First-principles data

formula & symmetry & case & measured & functional & remark & result \\
\hline
hexagonal Na3P & P63/mmc & - & formation enthalpy -32 kcal/mol (Na3As type) & DFT-PBEsol & - & E_f -0.33 eV/atom \\
rhombohedral ordered ZrPtGe0.5Sn0.5 & R3m & - & - & DFT-PBEsol & doubtful & average ε∞ 17.27; zero-frequency electronic refractive index (directional average) 4.155 \\
MgZn4Te5 & I-4 & - & - & DFT-PBEsol & - & c13 38.18 GPa; c33 64.99 GPa; c44 27.43 GPa; Voigt-Reuss-Hill Poisson ratio ν_VRH 0.310; polycrystalline P-wave velocity 3.743 km/s; transverse acoustic velocity vT in polycrystalline form 1.965 km/s \\
monoclinic ordered W0.5Mo0.5Si0.5Ge1.5 & Cm & +0.5% uniaxial strain along [100] & - & DFT-PBEsol & without LO-TO splitting & highest Γ-point phonon frequency 346 1/cm \\